trigonal Zr₂Sn₃S₄Se₆ [P3m1, trigonal] was studied in rVV10, where its V/N equals 25.4 Å3/atom.